With r2SCAN, we obtain for trigonal Sc2AlH2(10-10) surface in No. 164 a work function of 3.46 eV.

Calculations on rhombohedral TlAuO2 in No. 166 with r2SCAN yield a shear modulus of 19 GPa and a Young's modulus of 53 GPa.

With HSE06, we obtain for monoclinic PbZr2TiO8 in No. 3 a calculated least direct gap of 3.51 eV.

Calculations on rhombohedral BaPb(BO3)2(10-14) surface in No. 148 with the study of adsorption in HSE06 (starting from r²SCAN's structures) yield an adsorption energy of OH by HSE06 of 1.78 eV.

With r2SCAN, we obtain for the (110) surface of NbFeSb in F-43m (no spin) a surface energy of 2.12 J/m2.

With PBEsol, we obtain for rhombohedral Ti3WC4 in No. 166 a net magnetic moment of 0.00 μB/atom.

With r2SCAN, we obtain for the (10-10) surface of Hf3Rh4 in R-3 a surface energy of 2.07 J/m2.

With HSE06, we obtain for tetragonal AgCuAl2S4 in No. 121 a calculated band gap of 2.62 eV.

With r²SCAN+U+rVV10, we obtain for monoclinic Li4Mo3O8(11-1) surface in No. 5 a surface energy of 1.01 J/m2.

Calculations on MgZn2-type KAu2 with r2SCAN yield a net magnetic moment of 0.00 μB/atom.

With r²SCAN, with PBEsol+U's ε∞, we obtain for hexagonal Ba2CrNbO6 in No. 194 a static dielectric constant of 32.3.

Calculations on tetragonal InSi2Bi in No. 122 with r²SCAN+rVV10 yield a volume of 28.8 Å³/atom.

Calculations on rhombohedral SrSn3 in No. 166 with r²SCAN+rVV10 yield a density of 6.42 g/cm³, an energy above competing phases of 33 meV/atom, a cohesive energy of 3.52 eV/atom and a states at Fermi level of 0.46 per eV per atom.

With r2SCAN, we obtain for monoclinic Sc2GeO5 in No. 15 a bulk modulus of 129 GPa.

Calculations on Heusler ScNi2Sn(110) surface with the study of adsorption in BEEF-vdW (on RPBE's structures) yield a spread of the adsorption energy of CO over BEEF-vdW's ensemble of 0.20 eV.

With r2SCAN, we obtain for a dilute Cu dopant in monoclinic Ta2Mo2C3 in No. 12 a heat of solution of Cu of 1.96 eV, a heat of solution of Cu at saturation of 1.96 eV, a change of volume by one atom of Cu of -0.7 Å³ and an excess of the heat at saturation over that from the element of 0.00 eV.

With r²SCAN+rVV10, we obtain for orthorhombic boron nitride in No. 42 a density of 2.31 g/cm³, an energy above competing phases of -1227 meV/atom and a cohesive energy of 6.96 eV/atom. Measurements on BN (cubic, zincblende, F-43m) find a density of 3.48 g/cm³ (theoretical density). Measurements on BN (phase not stated) find a cohesive energy of 6.68 eV per atom (heats of formation).

With r²SCAN+rVV10, we obtain for rhombohedral KV2Te3(01-15) surface in No. 166 a surface energy of 0.47 J/m2.

With HSE06, we obtain for monoclinic FeSb3O7 in No. 4 a calculated least direct gap of 2.65 eV and a calculated band gap with spin-orbit coupling of 2.55 eV.

Calculations on orthorhombic ZrCoP(013) surface in No. 62 (spin-paired calculation) with PBEsol yield a work function of 3.87 eV.

With r²SCANh, we obtain for Ag16Zn8SnSi7O32 in P1 a density of 6.06 g/cm³ and an energy above competing phases of 27 meV/atom.

With r2SCAN, we obtain for orthorhombic Hf24SnSi15 in No. 44 a net magnetic moment of 0.00 μB/atom.

With HSE06, we obtain for chalcopyrite MgSnAs2 a complexity factor of the holes in HSE06 of 0.9, a hole mass in HSE06, in the lightest direction of 0.43 mₑ, a hole mass in HSE06, in the heaviest direction of 0.60 mₑ, a least vertical distance from the holes' band to the next, near its edge, in HSE06 of 0.00 eV, an assured complexity factor of the holes in HSE06 of 0.9 and an assured density-of-states mass of the holes in HSE06 of 0.48 mₑ.

With r2SCAN, we obtain for tetragonal RaMn2As2 in No. 139 a formation energy of -0.95 eV/atom.

Calculations on Zr2Se in Pnnm with r2SCAN yield a bulk modulus of 125 GPa.

With r²SCAN+rVV10, we obtain for scheelite-type CaZnF4 (remark: with a line 91% as strong at 292 cm⁻¹) a strongest infrared line of 422 cm⁻¹.

With an optimally tuned hybrid (PBE-based), we obtain for δ-aluminum hydroxide a calculated excess of the least direct gap over the band gap, by the optimally tuned hybrid of 0.03 eV, a tuned share of exact exchange at short range of 38.6 % and a spread of the Wannier function that it's tuned on of 0.79 Å².

With r2SCAN, we obtain for orthorhombic dihafnium nitride(110) surface in No. 58 a surface energy of 2.40 J/m2.

Calculations on Cs2Pd3Se4 in Fmmm with HSE06 yield a calculated band gap of 1.83 eV.

Calculations on hexagonal Pr3NbO4Br6 in No. 176 with HSE06 (remark: 4f levels left out) yield a calculated band gap of 3.50 eV.

Calculations on tetragonal Ru2Sn3(112) surface in No. 121 with RPBE yield an adsorption energy of H by RPBE of -0.63 eV.

With HSE06, we obtain for CaGe2B2O8 in Pnma a calculated least direct gap of 6.06 eV and a calculated band gap with spin-orbit coupling of 6.06 eV.